Computed values

solid Ta(C19H33N3)(NMe2)3 (C19H33N3 has SMILES C1CCC(N=C([N-]C2CCCCC2)[N-]C2CCCCC2)CC1), molecular solid, P-1, 2 f.u. per primitive cell; r²SCAN-D4//rev-vdW-DF2 (remark: the same calculation in rev-vdW-DF2 missed its lab check on differences between like compounds); energy of sublimation in the static-lattice approximation: 143.0 kJ mol⁻¹; ΔH<sub>subl</sub> at 298 K (est., static energy less 2RT): 138.1 kJ mol⁻¹; D4 London dispersion contribution to the sublimation energy (no vibrations): 104.8 kJ mol⁻¹